Calculated properties

crystal & symmetry & method & remark & electron effective mass [m_0] \\
\hline
MgV2O6 & P-31m & HSE06 & doubtful & 3.70 \\